Calculated properties

HSE06 predicts that C on O's site next to W on Hf's site in monoclinic HfO2 [P21/c] (charge -2, spin 1, on the O site with 4 Hf at a mean 2.20 Å, about C1 symmetry, nucleus: W with 1 C at 2.04 Å and 6 O at 2.07 to 2.23 Å, part of the defect and with the most spin) (remark: transition-metal guests' couplings missed their lab check; the orbital term is left out, and may be large; the isotropic part lacks core polarization; in a test radical the isotropic part was over 25% off the all-electron value) has an anisotropic ¹⁸³W hyperfine coupling constant b (A∥ = a + 2b) of -9.23 MHz.